{"formula": "methylated amorphous SiO2 (a model of SiOCH), with 2.8 Si-CH3 and 1.4 OH per nm²", "case": "reaction CoCp(CO)2 → Co(C5H5)(CO)* + CO (CoCp(CO)2 = dicarbonyl(cyclopentadienyl)cobalt) at a full inhibitor layer of bis(dimethylamino)dimethylsilane (bound by SiMe2(NMe2)2 + H* → SiC4H12N* + C2H7N; 0.7 per nm²), 1.45 nm² cell, gas at 10 Pa", "xc": "transition-state theory on r2SCAN+rVV10", "remark": "not checked against measurements; one patch of a glass that a learned potential made; the slab may have a lower form; with estimated vibrations", "log10 of the net rate per site in s⁻¹ at 150 °C, ignoring competing reactions": -24.4, "log10 of the net rate per site in s⁻¹ at 250 °C, ignoring competing reactions": -19.9, "log10 of the net rate per site in s⁻¹ at 350 °C, ignoring competing reactions": -16.8}